Calculated properties

Within B3LYP-D4/C-PCM with no outer waters, the aqueous [SnF2(OH)2(H2O)2] complex (octahedral, singlet) is found to have an interatomic distance between bonded tin and fluorine atoms of 1.993 Å, a Sn–O(hydroxide) bond distance of 2.006 Å, a shortest Sn–Ow bond distance of 2.236 Å and a longest Sn–O(aqua) distance of 2.246 Å.